Simulation summary

Formula & Symmetry & System & Functional & Remark & Result \\
\hline
clean (0001) facet of Ru & - & reaction Hf(NMe2)4 → C8H23HfN4* + H* (by C-H scission; Hf(NMe2)4 = tetrakis(dimethylamido)hafnium) at a full inhibitor layer of (dimethylamino)trimethylsilane (bound by SiMe3(NMe2) → SiC5H14N* + ½ H2; 1.9 per nm²), at a gas pressure of 10 Pa, in a 1.57 nm² simulation cell & transition-state theory on rev-vdW-DF2//r2SCAN+rVV10 & not checked against measurements; assumes that the H is carried off; the inhibitors move aside, over an unknown barrier; with estimated vibrations & base-10 logarithm of the per-site net rate in s⁻¹ at 150 °C, assuming no competing reactions -11.6; base-10 logarithm of the per-site net rate in s⁻¹ at 250 °C, assuming no competing reactions -10.7; base-10 logarithm of the per-site net rate in s⁻¹ at 350 °C, assuming no competing reactions -10.0 \\
gaseous tantalum pentafluoride (TaF5) & - & F atom (bonded to Ta; F-Ta 1.88 Å; one of 2 alike), isolated, in vacuum & HSE06 ΔSCF on r2SCAN+rVV10 geometries & its lab check passed, but lacked some of these elements & F 1s core ionization energy (vacuum-level reference, calibrated using one measured peak) 692.57 eV; F 1s binding energy shift relative to F bonded to H in gas-phase HF -1.74 eV \\
amorphous mixed oxide of indium, gallium and zinc in the atomic proportions 1:2:1 & - & O atom (neighbours Ga at 1.92 Å (which has 5 O), Zn at 1.94 Å (5 O), In at 2.28 Å (5 O), In at 2.29 Å (5 O); 2.97 Å from the defect) at an O vacancy (charge +1; the missing O was bonded to 3 In; nearest metals In at 2.0 Å, In at 2.2 Å, In at 2.8 Å, Ga at 3.3 Å and Ga at 3.9 Å) & HSE06 on r2SCAN geometries & not checked against measurements; a learned potential made the glass; this form is never the stable one in HSE06 & isotropic hyperfine interaction constant of the ¹⁷O nucleus -93.0 MHz; smallest-magnitude principal value of the ¹⁷O hyperfine tensor -76.0 MHz; oxygen-17 principal hyperfine parameter A of intermediate magnitude -77.0 MHz; ¹⁷O hyperfine principal value (largest in magnitude) -125 MHz \\
ligand redistribution WCl5(g) + Si2H6(g) → WHCl4(g) + SiH3SiH2Cl(g) & - & - & ωB97X-D3(BJ) & - & entropy change from separated reactants to the transition state on the doublet potential energy surface at 298 K and 1 bar -162.2 J/(mol K); change in zero-point energy on going from the free reactants to the doublet transition state 7.1 kJ/mol \\
H3PO4-aided aqueous reaction of water with the SiO2 model cluster SiF3-OSi(OH)3 that breaks the Si–O bond & - & with 3 extra explicit water molecules and 1 M etchant, via an associative route & ωB97M-V/SMD//B3LYP-D4 & this method missed its lab check & reactant complex (RC) electronic energy relative to infinitely separated reactants -56.4 kJ/mol; relative electronic energy of the first intermediate (adduct, separated reactants = 0) -65.2 kJ/mol; second-transition-state electronic energy ΔE measured from the isolated reactants (Si–O bond making) -42.7 kJ/mol; electronic energy of the addition intermediate Int2 relative to the separated-reactant asymptote -64.3 kJ/mol; E_rel of TS3 (2 H transfers, electronic energy, zero at isolated reactants) -47.2 kJ/mol; ΔE(IM3, adduct) relative to separated reactants -52.3 kJ/mol \\
amorphous Al2O3 with 7.2 OH per nm² & - & reaction PCl3 → PCl2(HO)* + Cl* (in which its P-Cl bond parts, with what it took from the surface in brackets), 1.11 nm² cell, gas at 10 Pa & transition-state theory on ωB97M-V//r2SCAN+rVV10 & r2SCAN+rVV10 missed its lab check on sticking probabilities; a product has no bond to the surface, and might desorb; includes a surface proton's move; no saddle was found; one patch of a glass that a learned potential made; the product can fall back, so it assumes a further step that takes 1 s; the slab has a lower form & base-10 logarithm of the per-site net rate in s⁻¹ at 150 °C, assuming no competing reactions 3.2; base-10 logarithm of the per-site net rate in s⁻¹ at 250 °C, assuming no competing reactions 0.2; base-10 logarithm of the per-site net rate in s⁻¹ at 350 °C, assuming no competing reactions -1.9; base-10 logarithm of the per-site net rate in s⁻¹ at 450 °C, assuming no competing reactions -3.3 \\
non-crystalline In-Ga oxide of metal composition In:Ga = 1:5 & - & Ga atom (bonded to 4 O at 1.82 to 1.87 Å) (the lower in coupling of 2 such), undefected host, quenched structure no. 1 & r2SCAN with semicore states & such values missed their lab check; a learned potential made the glass & ⁷¹Ga NMR quadrupolar coupling parameter C_Q -15.1 MHz \\
the gas-phase dissociative electron attachment e⁻ + WHCl2 → WHCl + Cl⁻ & - & - & B2GP-PLYP-D3(BJ)//ωB97X-D3(BJ) & not checked against measurements & minimum energy thermochemically required for the reaction at 0 K 1.06 eV \\
LuCoGe2 & #63 & structure optimized with r2SCAN, axes chosen so that b > c > a & HSE06 + Boltzmann transport with a constant mean free path & the same calculation in r2SCAN missed its lab check; so anisotropic that a polycrystal's value can lie far from the mean & normal Hall coefficient at 295 K (low field along a, negative for n-type conduction) 2.09 ×10⁻¹⁰ m³/C; low-field ordinary Hall constant at 295 K for a field applied along the b direction (positive if hole-like) 0.540 ×10⁻¹⁰ m³/C; low-field ordinary R_H (295 K, H ∥ c) 1.57 ×10⁻¹⁰ m³/C; direction-averaged ordinary low-field Hall coefficient R_H at 295 K (negative for electrons) 1.40 ×10⁻¹⁰ m³/C \\
2H-tungsten diselenide & - & H_i center, 2H polytype, at the measured lattice, charge +1, atom: W with 1 H at 1.91 Å and 6 Se at 2.52 to 2.55 Å, 1.9 Å from the defect & r²SCAN & - & net Bader charge on W in the ground state 1.16 e; W Bader charge variation ΔQ with respect to the perfect lattice 0.08 e \\
wurtzite aluminum nitride & #186 & As_Al center, off-centre As configuration, q = -2, n_def = 1 × 10^20 cm^-3, phonon–electron scattering omitted & r2SCAN + T-matrix and Boltzmann transport & this method missed its lab check on dopants that give free carriers; the defect's scattering is probably a little low & average phonon-defect scattering rate at 2 THz 5.8 ns⁻¹; average phonon-defect scattering rate at 3 THz 280 ns⁻¹; average phonon-defect scattering rate at 4 THz 120 ns⁻¹; average phonon-defect scattering rate at 6 THz 220 ns⁻¹; average phonon-defect scattering rate at 8 THz 200 ns⁻¹; average phonon-defect scattering rate at 12 THz 180 ns⁻¹ \\
gaseous RhCp(PH3)⁺ & - & doublet, cation of: (cyclopentadienyl)(phosphine)rhodium & ωB97X-D3(BJ) & - & ZPVE 3.074 eV \\
gaseous SbH2Et⁺ & - & doublet, cation of: ethyldihydridoantimony & ωB97X-D3(BJ) & - & ZPVE 2.156 eV \\
HfO2 in the monoclinic P21/c phase with Zr on 50% of cation sites, the dopants occupying adjacent cation planes in turn, planes perpendicular to the polar-phase b axis & - & σ = 0, Hf16Zr16O64 supercell & r²SCAN & not checked against measurements & relative energy (polar Pca2_1 phase = 0) -55.3 meV per formula unit \\
2H-WSe2:As (P63/mmc, [As] = 6.7×10²⁰ cm⁻³, 2.08% of Se sites) & - & ordered uncharged dopants in a bulk layered crystal, r2SCAN+rVV10-optimized lattice of the undoped material, spin-orbit effects ignored & TASK on r2SCAN+rVV10 geometries & not checked against measurements; the sampled k-points may miss some valleys & penetration of the Fermi level into the valence band of the impurity-free host with as many holes in a uniform negative background 0.300 eV \\
SiF3I on the Si/Ti-terminated C54 TiSi2(131) surface (a < b < c setting) & - & - & rev-vdW-DF2 & - & ZPE change on adsorption 0 eV; net Bader charge of the adsorbate -0.12 e; ΔΦ (after minus before adsorption) at one adsorbate per 1.11 nm² -0.31 eV; highest adsorbate normal-mode frequency (harmonic approximation) 952 cm-1 \\
Al-doped, O-deficient anatase TiO2 (2 Al_Ti + 1 V_O in 16 f.u.) & - & stress-free P2/m cell, most stable atomic arrangement found, axes from the ideal anatase unit cell (a ≤ b) & GGA-PBEsol & not checked against measurements & lattice parameter a 3.718 Å; cell parameter along the b axis 3.812 Å; unit-cell edge length c 9.631 Å; formula-unit volume 34.12 Å^3; largest absolute difference between a cell angle and 90° 1.1 degrees \\
aqueous cleavage of the B-O bond of B(OH)2-OH by H2O2 (keeping its O-O bond) & - & with 3 extra explicit water molecules and 1 M etchant, via an associative route & PBE0-D3(BJ)/SMD//B3LYP-D4 & this method missed its lab check & ΔG_RC relative to isolated reactants (T = 25 °C) 20.2 kJ/mol; Gibbs free energy at 25 °C of adduct intermediate Int1 referenced to the infinitely separated reactants 56.9 kJ/mol; Gibbs free energy of the second intermediate (adduct) relative to the separated reactants at 25 °C 49.3 kJ/mol; TS3 free energy vs. free reactants (B-O bond rupture, 25 °C) 56.7 kJ/mol; free energy of the product complex with respect to the isolated reactants at 25 °C 24.9 kJ/mol \\
gas-phase reaction HfCp2Cl2 + Si(NH2)4 → Hf(NHSi(NH2)3)CpCl2 + CpH & - & second reactant: a molecular model of an amino group; surface modeled: silicon nitride & ωB97M-V//ωB97X-D3(BJ) & not checked against measurements; another of the model's groups binds in the highest saddle, which may lie too low & activation enthalpy ΔH‡ at 298 K for the singlet pathway from isolated reactants 72.2 kJ/mol \\
second activated complex formed as HCl splits the indium–oxygen bond of In(OH)2(H2O)-OIn(OH)2(H2O) (a cluster mimicking In2O3) in aqueous solution & - & 3 further explicit waters, etchant at 1 mol/L, its parts already together, a path on which the metal first binds the new group; at this point: In-O breaks and H transfer & B3LYP-D4/C-PCM & - & length of the In–O bond to the leaving group 2.893 Å; imag. freq. (abs. value) 126 cm-1 \\
a-Si3N4 surface bearing 4.3 NH2 groups and 4.3 NH groups per nm² & - & reaction N-H* + Ru(EtCp)(dmpd) → N-Ru(EtCp)* + Hdmpd (Ru(EtCp)(dmpd) = (2,4-dimethylpentadienyl)(ethylcyclopentadienyl)ruthenium) at a full inhibitor layer of acetylacetone (enol) (bound by Hacac + NH2* → C5H7O2* + NH3; 3.4 per nm²), less one molecule per cell,, surface cell area 1.16 nm² & optB88-vdW//r2SCAN+rVV10 & not checked against measurements; a higher saddle may lie on the way; from a constrained structure, not a true saddle; its edge-sharing tetrahedra may be unusually reactive; one patch of a glass that a learned potential made; the constraint may raise the top; the slab has a lower form & ΔE_TS (vs. separated reactants) 1.66 eV; TS energy on the inhibited surface relative to that on the uninhibited surface, each at its best site 1.60 eV \\
dried non-crystalline SiO2 with strained, surface-exposed Si and free OH at an areal density of 1.4 nm⁻² & - & Al atom (bonded to 2 C, and to O of the surface) of intact adsorbed AlMe3, adsorbed at a surface density of 0.69 × 10¹⁴ per cm² & r2SCAN ΔSCF on r2SCAN+rVV10 geometries & its lab check passed, but had no case like this; one small patch, and a learned potential made the glass; the surface is metastable, as it has a lower form; partly dissociated, with a bond stretched by over 18%; its calibration, in a metal, may not carry over; at best metastable, as a reacted form is lower & Al 2p3/2 binding energy (referenced to the vacuum level of the adsorbate-free surface, calibrated to one measured line) 80.25 eV \\
Al2O3 on GaN(0001) & - & O atom (bonded to 1 H at 0.97 Å and 2 Al at 1.85 to 2.05 Å; bonded to the added H; 3.9 Å into the amorphous Al2O3 from the interface at the N face (000-1) of GaN) at interstitial H (charge +1; 3.5 Å into the amorphous Al2O3 from the interface at the N face (000-1) of GaN) in a stack & HSE06 ΔSCF & atoms' shifts narrowly missed their lab check; one small model of the interface; the glass has partly ordered; includes a wider rearrangement of the stack & ΔE_B(O 1s) relative to the same atom in the defect-free system 1.75 eV \\
tungsten disilicide & #139 & C11b-type structure, isotropic in-plane tensile strain in (001), perpendicular lattice spacing optimized & r²SCAN & - & elastic strain energy per atom under a biaxial strain of 0.8% 2.8 meV/atom; elastic strain energy per atom under a biaxial strain of 2% 17.2 meV/atom; elastic strain energy per atom under a biaxial strain of 4% 65.6 meV/atom; elastic strain energy per atom under a biaxial strain of 6% 140.4 meV/atom; elastic strain energy per atom under a biaxial strain of 8% 237.0 meV/atom; elastic strain energy per atom under a biaxial strain of 10% 351.2 meV/atom \\
gas-phase dissociative electron attachment e⁻ + MoCp → Mo + Cp⁻ & - & - & ωB97M-V//ωB97X-D3(BJ) & not checked against measurements & minimum energy thermochemically required for the reaction at 0 K 0.59 eV \\
the gas-phase reaction Ta(O)Et3 → Ta(O)Et2 + Et & - & - & CCSD(T)//PBE0-D3(BJ) & - & BDE_298 309.3 kJ/mol \\
the reaction Nb(CH3)3Cl2(g) + 7 SiH4(g) → NbSi2(s) + 3 SiH3CH3(g) + 2 SiH3Cl(g) + 13/2 H2(g) & - & - & CCSD(T) with measured sublimation enthalpies and rev-vdW-DF2's formation energy of the solid & - & heat of reaction at 298 K (ΔH) -4.85 eV \\
gas-phase dissociative electron attachment e⁻ + SiMe3(OMe) → SiMe3 + OCH3⁻ & - & - & ωB97M-V//ωB97X-D3(BJ) & not checked against measurements & minimum energy thermochemically required for the reaction at 0 K 3.61 eV \\
2H-WSe2 (P63/mmc) with V on 3.12% of the W sites (5.0×10²⁰ cm⁻³) & - & bulk layered crystal, periodic array of neutral dopants, at the undoped r2SCAN+rVV10 lattice, no spin-orbit coupling & LAK on r2SCAN+rVV10 geometries & not checked against measurements & ratio of free-hole concentration to dopant concentration 1 \\
oxygen vacancy near the Si4O5N2/Si(001) interface & - & interface 2, depth 2.7 Å into a-Si4O5N2, 2 silicon neighbors & TASK & one site in one model; a lower state of another sort isn't counted; the same calculation in HSE06 missed its lab check & Hubbard U of the defect level, U_eff, with q = +1 as the middle charge state -0.23 eV \\
Ba-substituted m-phase HfO2 (P21/c) with a Ba cation fraction of 9.38% and a compensating O-vacancy fraction of 4.69% & - & stress-free, Hf29Ba3O61 SQS supercell, one configuration & r2SCAN+rVV10 & - & orientationally averaged static dielectric constant, clamped cell 18.3; lowest principal static dielectric constant at constant strain 15.4; intermediate principal value of the clamped static dielectric tensor 19.2; maximum principal static dielectric constant, strain-clamped 20.4 \\
gaseous Li(allyl) & - & name: (allyl)lithium & ωB97X-D3(BJ) & - & smallest lithium–carbon internuclear separation (central atom to ligand) 2.025 Å; largest Li–C separation between centre and ligand 2.067 Å \\